Computed values

compound; space group; functional; number of electrons per f.u. not assigned to any atom
radium sulfide (Ra6S5); C2/m, no. 12; r²SCAN+rVV10; 0.59
Mg-Hf compound MgHf; P4/nmm, no. 129; r2SCAN; 0.09
La-Mg-Zn compound La2Mg15Zn2; R-3m, no. 166; r2SCAN; 13.28
La-Mg-Co compound La12MgCo6; Im-3, no. 204; r2SCAN; 0.62
Ba5NbN4F2; Amm2; r2SCAN; 0.26
Ba-Sr-Ir-Pd compound Ba2Sr6IrPd; Fm-3m, no. 225; r2SCAN; 0.44
La5Sc4Ag4; I4/m; r2SCAN; 0.30
Ba-Sr-Ca compound Ba6Sr3Ca2; C2/m, no. 12; r2SCAN; 0.18